DFT results

* strontium hafnium copper antimonide (SrHfCu$_{2}$Sb$_{4}$) (#99): rSCAN electronic density of states near the Fermi level (within about 0.2 eV) 0.355 states/eV per atom
* Al$_{3}$P$_{2}$As (#156): PBEsol lowest zone-center optical phonon frequency (negative if imaginary) 75.03 cm⁻¹, average high-frequency dielectric constant 8.703, direction-averaged n(0) 2.950, double refraction (n$_{e}$ − n$_{o}$) -0.001
* MoO3, sheet, -0.8% biaxial strain in its plane: PBE ionization potential 8.44 eV
* ordered Ge$_{0.5}$Si$_{2.5}$N$_{4}$ (#6), +3% (001) biaxial strain: HSE06@PBE theoretical E$_{g}$ 5.01 eV